Calculated properties

Formula & Case & Method & Remark & Result \\
\hline
gaseous ZnO & name: zinc monoxide & ωB97M-V//ωB97X-D3(BJ) & spin-contaminated; not a one-electron transition, so may not be a spectrum's first strong band & O 2p share of the orbital emptied by vertical ionization 98 %; root-mean-square radius of the orbital emptied by vertical ionization 0.9 Å \\
gaseous AlH(OMe)2 & name: hydridodimethoxoaluminium & ωB97M-V//ωB97X-D3(BJ) & - & O 2p share of the orbital emptied by vertical ionization 76 %; H 1s share of the orbital emptied by vertical ionization 15 %; C 2p share of the orbital emptied by vertical ionization 7 %; root-mean-square radius of the orbital emptied by vertical ionization 2.1 Å \\
gaseous SiEt(OMe)3 & name: ethyltrimethoxysilane & ωB97M-V//ωB97X-D3(BJ) & - & O 2p share of the orbital emptied by vertical ionization 44 %; C 2p share of the orbital emptied by vertical ionization 35 %; H 1s share of the orbital emptied by vertical ionization 14 %; root-mean-square radius of the orbital emptied by vertical ionization 2.1 Å \\
gaseous Zn(OEt)2 & name: diethoxozinc & ωB97M-V//ωB97X-D3(BJ) & - & O 2p share of the orbital emptied by vertical ionization 74 %; H 1s share of the orbital emptied by vertical ionization 14 %; C 2p share of the orbital emptied by vertical ionization 6 %; root-mean-square radius of the orbital emptied by vertical ionization 1.5 Å \\
gaseous Ge(OH)4 & name: tetrahydroxygermane & ωB97M-V//ωB97X-D3(BJ) & - & O 2p share of the orbital emptied by vertical ionization 99 %; root-mean-square radius of the orbital emptied by vertical ionization 1.9 Å \\
gaseous GeF2(OH)2 & name: difluorodihydroxygermane & ωB97M-V//ωB97X-D3(BJ) & - & O 2p share of the orbital emptied by vertical ionization 95 %; root-mean-square radius of the orbital emptied by vertical ionization 1.7 Å \\
gaseous SbOBr3 & name: tribromooxoantimony & ωB97M-V//ωB97X-D3(BJ) & - & O 2p share of the orbital emptied by vertical ionization 86 %; Br 4p share of the orbital emptied by vertical ionization 10 %; root-mean-square radius of the orbital emptied by vertical ionization 1.4 Å \\
gaseous Ga(O2CH)3 & name: tris(formato)gallium & ωB97M-V//ωB97X-D3(BJ) & - & O 2p share of the orbital emptied by vertical ionization 94 %; root-mean-square radius of the orbital emptied by vertical ionization 2.2 Å \\
gaseous In(O2CH)3 & name: tris(formato)indium & ωB97M-V//ωB97X-D3(BJ) & - & O 2p share of the orbital emptied by vertical ionization 94 %; root-mean-square radius of the orbital emptied by vertical ionization 2.4 Å \\
gaseous O3 & name: ozone & ωB97M-V//ωB97X-D3(BJ) & spin-contaminated & O 2p share of the orbital emptied by vertical ionization 97 %; root-mean-square radius of the orbital emptied by vertical ionization 1.0 Å \\
gaseous RuO3F & name: fluorotrioxoruthenium & ωB97M-V//ωB97X-D3(BJ) & - & O 2p share of the orbital emptied by vertical ionization 56 %; Ru 4d share of the orbital emptied by vertical ionization 38 %; F 2p share of the orbital emptied by vertical ionization 5 %; root-mean-square radius of the orbital emptied by vertical ionization 1.4 Å \\
gaseous GeCl3(OtBu) & name: (tert-butoxy)trichlorogermane & ωB97M-V//ωB97X-D3(BJ) & - & O 2p share of the orbital emptied by vertical ionization 56 %; C 2p share of the orbital emptied by vertical ionization 27 %; Cl 3p share of the orbital emptied by vertical ionization 8 %; H 1s share of the orbital emptied by vertical ionization 4 %; root-mean-square radius of the orbital emptied by vertical ionization 1.8 Å \\